When the (010) face of HfZrO4 in Pc, #7 (slab thickness = 5.0 Å) is calculated with HSE06@PBE, the E_vac − E_CBM is 3.2 eV. We ran PBEsol on the (11-20) face of Mg2LaTaO6 in R-3, #148 (slab thickness = 11.1 Å) and found that its E_vac − E_CBM is 2.0 eV. When the (11-20) face of CaPbTe2 in R-3m, #166 (slab thickness = 4.5 Å) is calculated with RPBE, the E_vac − E_CBM is 2.8 eV. When the (11-20) face of Al2NP in R3m, #160 (slab thickness = 5.2 Å) is calculated with PBE+D3(BJ), the E_vac − E_CBM is 4.5 eV. We ran HSE06@PBE on the (11-20) face of Rb4IrAuC4 in P-3m1, #164 (slab thickness = 5.5 Å) (remark: doubtful: the k-mesh, or the interpolation on it, may be too coarse) and found that its E_vac − E_CBM is 1.1 eV. When the (110) face of Lu2Si2O7 in C2/m, #12 (slab thickness = 5.3 Å) is calculated with PBE, the E_vac − E_CBM is 2.9 eV. When the (100) face of SiSn in Imm2, #44 (8.4 Å thick hydrogen-passivated film) is calculated with PBEsol, the E_vac − E_CBM is 3.5 eV. When the (11-20) face of InGaZnO4 in R3m, #160 (slab thickness = 8.2 Å) is calculated with LDA, the E_vac − E_CBM is 4.9 eV. When an isolated sheet of Hf2ZrS6 in C2/m, #12 (2L) is calculated with r2SCAN, the E_vac − E_CBM is 5.3 eV. We ran HSE06@PBE on the (11-20) face of CdZn3O4 in P3m1, #156 (slab thickness = 6.6 Å) and found that its E_vac − E_CBM is 4.7 eV. We ran WC on the (110) face of GeCSi4 in P-1, #2 (slab thickness = 13.8 Å) and found that its E_vac − E_CBM is 4.8 eV. When an isolated sheet of ZrSSe in P3m1, #156 (4L) is calculated with LDA (remark: doubtful), the E_vac − E_CBM is 5.7 eV. We ran r2SCAN on the (100) face of ScTaO4 in I-4m2, #119 (slab thickness = 5.9 Å) and found that its E_vac − E_CBM is 3.9 eV. We ran PBEsol on the (110) face of NaSi2N3 in Cmc2_1, #36 (slab thickness = 14.3 Å) and found that its E_vac − E_CBM is 1.3 eV. When an isolated sheet of Sb4S3Te3 in Cm, #8 (1-layer slab) is calculated with PBE+D3(BJ), the E_vac − E_CBM is 4.5 eV. When the (11-20) face of V2MnCoSb2 in R3m, #160 (slab thickness = 8.3 Å) is calculated with PBE (remark: doubtful), the E_vac − E_CBM is 4.2 eV. We ran PBE+D3(BJ) on an isolated sheet of SnO in Pmn2_1, #31 (2L) and found that its E_vac − E_CBM is 3.1 eV. Experimentally, SnO (P4/nmm) has an electron affinity of 3.8 eV (printed film about 4 nm thick, UPS). We ran PBE on the (11-20) face of Ga3As2Sb in P3m1, #156 (slab thickness = 6.3 Å) and found that its E_vac − E_CBM is 4.6 eV. When an isolated sheet of Zn2NCl in P3m1, #156 (1-layer slab) is calculated with PBE+D3(BJ) (remark: doubtful), the E_vac − E_CBM is 3.5 eV. When the (11-20) face of InN (slab thickness = 3.6 Å) is calculated with PBE, the E_vac − E_CBM is 4.4 eV. In the lab, InN (P63mc) shows an electron affinity of 5.8 eV. When the (11-20) face of Al2PAs in R3m, #160 (slab thickness = 3.9 Å) is calculated with r2SCAN, the E_vac − E_CBM is 3.7 eV. When an isolated sheet of BiSbTeSe2 is calculated with PBE+D3(BJ) (remark: doubtful), the E_vac − E_CBM is 4.6 eV. We ran PBE on the (010) face of Bi4PO4Cl in C2/m, #12 (slab thickness = 3.9 Å) and found that its E_vac − E_CBM is 3.4 eV. We ran LDA on an isolated sheet of WMoS4 in Cm, #8 (1-layer slab) and found that its E_vac − E_CBM is 4.3 eV.